First-principles data

r2SCAN+U gives SrBiFeO4 [P21/m] (remark: has imaginary modes; without LO-TO splitting) a highest Γ-point phonon frequency of 691 cm^-1.